Simulation summary

r2SCAN predicts that rutile GeO2 (P42/mnm) with Ti on 2.08% of the Ge sites (7.5×10²⁰ cm⁻³) (periodic array of neutral dopants, at the undoped r2SCAN lattice, no spin-orbit coupling) (remark: not checked against measurements) has a ⟨E⟩ − E_VBM of the lowest Ti d conduction-band level of 2.68 eV, an E_d,min − E_V for the lowest Ti d level in the conduction band of 2.68 eV, a top of the lowest titanium d level in the conduction band relative to the valence band maximum of 2.69 eV, an occupation of the lowest Ti d level in the conduction band of 0.0 % and a Ti-projected weight of the lowest Ti d state in the conduction band of 85 %.